Formula, Symmetry, System, Method, Remark, Result
rhombohedral Bi2Te3, R-3m, "B on Te's site, on the 6c site with 3 Bi + 2 Te neighbours at a mean 3.36 Å", DD-RSH-CAM, -, "d_min(B–Te), q = +5 2.17 Å; off-centre displacement of the B atom at charge +5 4.17 Å; d_min(B–Te), q = +4 2.17 Å; off-centre displacement of the B atom at charge +4 3.35 Å"
"OH-covered β-Ga₂O₃(010) (terminal hydroxyl density 5.8 nm⁻², bridging hydroxyl density 5.8 nm⁻²)", -, "C atom (in C9H21O3Ti; bonded to H, O and 2 C; C-O 1.41 Å, C-C 1.52 Å) of the adsorbed product of the step O-H* + Ti(OiPr)4 → O-Ti(OiPr)3* + iPrOH, surface coverage 0.73 nm⁻²", PBEsol ΔSCF on r2SCAN+rVV10 geometries, not checked against measurements; the product may have lower forms, "core-level C 1s binding-energy shift (relative to C bonded to H, O and 2 C in gaseous Ti(OiPr)4) 0.18 eV"
"HfO₂(1̄11) (monoclinic, clean surface)", -, "band of the rock of CH3 bonded to Si (mixed with the antisymmetric Si-C stretch of CH3 bonded to Si; the 3rd highest in wavenumber of 3 such; 3 modes per cell) at the reacting site after the step SiMe3Cl → SiMe3* + Cl*, in-plane cell area of 1.3 nm²", r2SCAN+rVV10, such values missed their lab check in r2SCAN+rVV10; the product may have lower forms, intensity-weighted centroid of the harmonic frequencies 685 cm^-1; harmonic frequency with H replaced by D 546 cm^-1
first transition state in the aqueous cleavage of the Si-O bond of Si(OH)3-OTi(OH)3 (a cluster model of a silicate of Ti) by water (helped by H3PO4), -, "3 further explicit waters, etchant at 1 mol/L, associative path; at this point: Si-O forms and 2 H transfers", B3LYP-D4/C-PCM, -, interatomic distance r(Si-O) for the bond to the departing group 1.676 Å; imaginary frequency (absolute value) 213 cm^-1; length of the forming Si–O bond 1.772 Å; entering group–reaction centre–leaving group angle 89 degrees
gas-phase oxidative addition RhCp(CO) + HF → RhHCpF(CO), -, -, r2SCAN-D4//ωB97X-D3(BJ), the same calculation in ωB97M-V missed its lab check on activation energies, singlet TS enthalpy relative to isolated reactants (T = 298 K) -22.2 kJ/mol
ScN, Fm-3m, "in shear on (001) along [110], other stresses relaxed", r2SCAN, past the first instability in r2SCAN, effective elastic constant of the slowest sound wave at shear strain γ = 21% 31.8 GPa
hexagonal gallium mononitride, -, "Bi on the Ga site, net charge +2 per defect, number density 1 x 10^20/cm^3, scattering by free charge carriers excluded", r2SCAN + T-matrix and Boltzmann transport, this method missed its lab check on dopants that give free carriers; the defect's scattering is probably a little low, mean phonon-defect scattering rate at 1 THz (force-constant perturbation only) 0.023 ns⁻¹; mean phonon-defect scattering rate at 1.5 THz (force-constant perturbation only) 0.14 ns⁻¹; mean phonon-defect scattering rate at 2 THz (force-constant perturbation only) 0.50 ns⁻¹; mean phonon-defect scattering rate at 3 THz (force-constant perturbation only) 3.6 ns⁻¹; mean phonon-defect scattering rate at 4 THz (force-constant perturbation only) 37 ns⁻¹; mean phonon-defect scattering rate at 6 THz (force-constant perturbation only) 34 ns⁻¹
"initially bare NiAl(110), after adsorbing 8.7 N per nm²", -, 0.92 nm² cell, RPBE//r2SCAN+rVV10, "a rebuilt layer, which a real surface needn't reach; r2SCAN+rVV10 missed its lab check on level shifts", work function Φ 3.81 eV; change in surface work function compared with the surface before modification -0.81 eV